Computed values

Task: estimate the r2SCAN+rVV10 result for triclinic ScIn2S4 (P1).
Answer: volume 22.9 Å³/atom

Task: estimate the r2SCAN with the gap of HSE06, with independent particles result for trigonal Nd4Cd15S21 (P31m).
Answer: film extinction coefficient at 193 nm 1.29 and film RI at 193 nm 2.37

Task: estimate the r2SCAN+U result for rhombohedral CuBe3CoO5 (R3m).
Answer: net magnetic moment μ 0.00 Bohr magnetons per atom

Q: What does r2SCAN+rVV10 give for SbS2 (C2/m)?
A: The ρ_calc is 4.30 g/cm3, the energy relative to the most stable decomposition products is 7 meV atom⁻¹ and the cohesive energy E_c is 3.24 eV/atom.

Q: What does DFT (r2SCAN) give for rhombohedral Ru3IrSb9Te3 (R3)?
A: The modulus of elasticity in shear is 66 GPa and the elastic modulus is 163 GPa.

Q: What does DFT (r2SCAN) give for rhombohedral Pb7Ti4Sn3O21 (R3)?
A: The r2SCAN electronic dielectric constant is 6.18.

Task: estimate the hybrid DFT (HSE06) result for antiperovskite Mg3PN.
Answer: computed energy gap 2.50 eV

Q: What does Boltzmann equation in the hybrid HSE06 give for tetragonal VOF (I4/m) (temperature: 300)?
A: The HSE06-BTE average phonon linewidth normalized by frequency at 300 K is 1.15 % and the κ_C/(κ_P + κ_C) at 300 K (phonon BTE, HSE06) is 2.16 %.

Q: What does DFT (r2SCAN) give for tetragonal TiTaC2 (P4_2/mmc)?
A: The modulus of elasticity in shear is 225 GPa and the elastic modulus is 542 GPa.

Task: estimate the DFT (r2SCAN) result for a (110)-oriented surface of monoclinic Y8Pt8O27 (C2) (remark: may be polar).
Answer: specific surface energy 1.81 J/m^2

Q: What does r2SCAN+rVV10 give for monoclinic LiCu4B10C10N10I5 (Pm)?
A: The net magnetic moment μ is 0.00 Bohr magnetons per atom.

Q: What does HSE06+D3 give for orthorhombic AsCl2F (Pnma)?
A: The maximum phonon frequency ω_max at Γ (HSE06, no NAC) is 662 cm⁻¹, the HSE06 intensity of the strongest IR band as a share of the total IR intensity is 38 %, the IR intensity of the strongest mode (HSE06) is 250 km/mol per formula unit, the volume-normalized sum of all IR mode intensities calculated with HSE06 is 6.71 km/mol per Å³ and the frequency ω of the mode with the highest IR intensity at the HSE06 level is 353 cm⁻¹.

Task: estimate the Boltzmann equation in the hybrid HSE06 result for rhombohedral BaHfF6 (R-3) (temperature: 300).
Answer: HSE06-BTE average phonon linewidth normalized by frequency at 300 K 17.65 %

Q: What does DFT (r2SCAN) give for rhombohedral MnFe3Si4 (R3)?
A: The bulk modulus is 210 GPa.

Task: estimate the DFT (r2SCAN) result for tetragonal NiAlSi (P4_2/mmc) (spin-orbit: if heavy).
Answer: electron-phonon-coupling-weighted log-average phonon energy 28.6 meV and r2SCAN λ⟨ω²⟩ with spin-orbit correction where applied 265 meV²

Q: What does DFT (r2SCAN) give for a (001)-oriented surface of tetragonal Mg2AuGa8 (P4/mmm)?
A: The work function Φ is 4.59 eV.

Task: estimate the DFT (r2SCAN) result for hexagonal ScHSe (P-6m2).
Answer: ρ_calc 4.98 g/cm3, energy relative to the most stable decomposition products -51 meV atom⁻¹ and cohesive energy E_c 4.37 eV/atom

Q: What does rev-vdW-DF2 give for rhombohedral ordered SbAsTe2.5S0.5 (R3m)?
A: The volume is 29.1 Å³/atom.

Q: What does r2SCAN+rVV10 give for W3MoSe8 (P-6m2)?
A: The lowest zone-center optical phonon frequency is 15 cm⁻¹, the wavenumber of the highest vibrational mode at the Brillouin zone center with TO–LO splitting is 355 cm⁻¹ and the largest eigenvalue of the static dielectric tensor is 15.0.

Task: estimate the DFT (r2SCAN) result for NaCa3Gd4Ti3Ta4NbO28 (P1).
Answer: modulus of elasticity in shear 63 GPa and elastic modulus 161 GPa

Task: estimate the r2SCAN+rVV10 result for monoclinic MgGaGeAs3 (Cc).
Answer: bulk modulus 64 GPa

Q: What does DFT (r2SCAN) give for a (10-1)-oriented surface of monoclinic ordered AgIn0.5Ga0.5TeSe (C2)?
A: The specific surface energy is 0.30 J/m^2.

Q: What does hybrid DFT (HSE06) give for rhombohedral TlLaS2 (R-3m)?
A: The computed minimum direct band gap is 3.20 eV and the computed electronic band gap E_g with SOC included is 2.58 eV.

Q: What does r2SCAN+rVV10 give for MgCdTe2 (P-4m2)?
A: The ΔE_f is -0.77 eV/atom.